Compound  Case  Theory  Remark  Highest H vibrational frequency in the harmonic approximation [cm-1]  QB(H) [e]
H interstitial in amorphous In-Hf-Zn-O (In:Hf:Zn = 3:1:2)  charge -1, H coordinated by 2 Zn (1.65 Å, 1.78 Å), nearest-neighbour O of H at 2.43 Å  r²SCAN  a learned potential made the glass; this method's wavenumbers just missed their lab check  1408  -0.40
interstitial H in amorphous In-Sn-Zn oxide (In:Sn:Zn = 4:1:1)  charge -1, with H bonded to Sn at 1.82 Å, In at 1.99 Å, and 2.44 Å from the nearest O  r²SCAN  a learned potential made the glass; this method's wavenumbers just missed their lab check  1633  -0.44